Ga5P2As2Sb (space group I-4m2, no. 119) / PET-OMAD-S (machine-learned potential) / V/N: 22.7 Å³/atom
Sc2CoIrO6 (space group C2/m, no. 12) / optB88-vdW / calculated band-gap energy: 0.36 eV
CdSnS2 (space group R-3m, no. 166) / PBEsol / calculated Eg^dir: 0.623 eV
Sn3N4 (space group P31c) / PBEsol (remark: doubtful) / ΔHf: 0.23 eV atom⁻¹